Task: estimate the r2SCAN meta-GGA result for Mn13Ge2 in P-1.
Answer: elastic constant (C45) -10.4 GPa, elastic constant (C46) -7.7 GPa and elastic constant (C56) -8.8 GPa

Task: estimate the r2SCAN meta-GGA result for ordered Sr0.5Ca0.5Si in Amm2.
Answer: colour CIELAB (L*) 69, colour CIELAB (a*) -8, colour CIELAB (b*) 0.00 and colour CIELAB (C*) 8